Simulation summary

Calculations on triclinic KNpSn2Cl8 (P-1) with r2SCAN+U yield a shortest Sn–Cl bond length of 2.52 angstrom, a shortest Np–Cl bond length of 2.75 angstrom and a shortest K–Cl bond length of 3.10 angstrom. With r2SCAN+rVV10, we obtain for C12H12AgK5N2O22S4 (P-1) a shortest O–H bond length of 0.97 angstrom, a shortest C–H bond length of 1.08 angstrom, a shortest O–N bond length of 1.24 angstrom, a shortest C–O bond length of 1.26 angstrom, a C–C nearest-neighbor distance of 1.37 angstrom and a shortest O–S bond length of 1.46 angstrom. Calculations on Ba3Pd8Bi (R3m) with r²SCAN yield a Pd–Pd nearest-neighbor distance of 2.75 angstrom, a shortest Pd–Bi bond length of 2.86 angstrom and a shortest Ba–Pd bond length of 3.17 angstrom. With r²SCAN, we obtain for rhombohedral BaPdAgAu (R3m) a shortest Pd–Ag bond length of 2.74 angstrom, a shortest Ag–Au bond length of 2.77 angstrom and a shortest Ba–Pd bond length of 3.08 angstrom. With r²SCAN, we obtain for hexagonal V3Zn3Al (P6_3/m) a shortest V–Al bond length of 2.68 angstrom and a shortest V–Zn bond length of 2.68 angstrom. Calculations on Ag2UV2Se6 (C2/m) with r²SCAN yield a shortest V–Se bond length of 2.54 angstrom, a shortest Ag–Se bond length of 2.59 angstrom and a shortest U–Se bond length of 2.78 angstrom. With r²SCAN, we obtain for triclinic Sr3TeO6 (P-1) a shortest Te–O bond length of 1.89 angstrom and a shortest Sr–O bond length of 2.35 angstrom. With r²SCAN, we obtain for tetragonal Ba2MgAg4In3 (P-4m2) a shortest Ag–In bond length of 2.81 angstrom, a shortest Mg–Ag bond length of 2.83 angstrom and a shortest Ba–Ag bond length of 3.67 angstrom. With r²SCAN, we obtain for tetragonal Mg2IrCu (P4/mmm) a shortest Mg–Ir bond length of 2.66 angstrom and a shortest Mg–Cu bond length of 2.71 angstrom. Calculations on hexagonal Y2Fe5Ni3B2 (P6mm) with r²SCAN yield a shortest Ni–B bond length of 2.05 angstrom, a shortest Fe–B bond length of 2.09 angstrom, a shortest Fe–Ni bond length of 2.47 angstrom, a shortest Y–Ni bond length of 2.87 angstrom and a shortest Y–Fe bond length of 2.94 angstrom. With r2SCAN+rVV10, we obtain for CeNdGeCl2 (P3m1) a shortest Ce–Cl bond length of 2.91 angstrom, a shortest Nd–Cl bond length of 2.91 angstrom and a shortest Nd–Ge bond length of 2.99 angstrom. With r²SCAN, we obtain for orthorhombic ZrCrFe (Amm2) a Cr–Cr nearest-neighbor distance of 2.47 angstrom, a Fe–Fe nearest-neighbor distance of 2.48 angstrom, a shortest Cr–Fe bond length of 2.50 angstrom, a shortest Zr–Cr bond length of 2.94 angstrom and a shortest Zr–Fe bond length of 2.94 angstrom. With r²SCAN, we obtain for orthorhombic VW3Cr2B4 (Amm2) a B–B nearest-neighbor distance of 1.82 angstrom, a shortest Cr–B bond length of 2.27 angstrom, a shortest V–B bond length of 2.27 angstrom and a shortest W–B bond length of 2.30 angstrom. With r²SCAN, we obtain for orthorhombic LaYIn2 (Pmmm) an In–In nearest-neighbor distance of 3.26 angstrom, a shortest Y–In bond length of 3.27 angstrom and a shortest La–In bond length of 3.48 angstrom. Calculations on orthorhombic Mg2RhBi5 (Cmcm) with r2SCAN+rVV10 yield a shortest Rh–Bi bond length of 2.71 angstrom, a shortest Mg–Rh bond length of 2.78 angstrom and a Bi–Bi nearest-neighbor distance of 3.08 angstrom. With r²SCAN, we obtain for orthorhombic Ba2IrPtIn4 (Amm2) a shortest Ir–In bond length of 2.79 angstrom, a shortest Pt–In bond length of 2.82 angstrom, a shortest Ba–Ir bond length of 3.14 angstrom and a shortest Ba–Pt bond length of 3.19 angstrom. Calculations on orthorhombic Hg2Zn2O2(SO4)2·H2O (Pbcm) with r²SCAN yield a shortest H–O bond length of 0.99 angstrom, a shortest S–O bond length of 1.47 angstrom, a shortest Hg–O bond length of 2.03 angstrom and a shortest Zn–O bond length of 2.04 angstrom. With r2SCAN+U, we obtain for triclinic Ag2Fe(BO3)2 (P-1) a shortest B–O bond length of 1.36 angstrom, a shortest Fe–O bond length of 1.98 angstrom and a shortest Ag–O bond length of 2.19 angstrom. Calculations on cubic MgTiNi4 (F-43m) with r²SCAN yield a Ni–Ni nearest-neighbor distance of 2.35 angstrom, a shortest Mg–Ni bond length of 2.77 angstrom and a shortest Ti–Ni bond length of 2.77 angstrom. Calculations on VTe3 (P21/m) with r2SCAN+rVV10 yield a Te–Te nearest-neighbor distance of 2.68 angstrom and a shortest V–Te bond length of 2.77 angstrom. Calculations on CrFeGaC (P-3m1) with r²SCAN yield a shortest Fe–C bond length of 1.95 angstrom, a shortest Cr–C bond length of 1.99 angstrom and a shortest Fe–Ga bond length of 2.61 angstrom. Calculations on Co2Pd6Cu (P-6m2) with r²SCAN yield a shortest Co–Pd bond length of 2.60 angstrom and a shortest Pd–Cu bond length of 2.63 angstrom. Calculations on rhombohedral RbBe2PuCl8 (R-3) with r2SCAN+rVV10 yield a shortest Be–Cl bond length of 1.93 angstrom, a shortest Pu–Cl bond length of 2.74 angstrom and a shortest Rb–Cl bond length of 3.54 angstrom. With r²SCAN, we obtain for monoclinic Sc3Co2Si4 (C2/m) a shortest Co–Si bond length of 2.22 angstrom, a shortest Sc–Co bond length of 2.70 angstrom and a shortest Sc–Si bond length of 2.74 angstrom.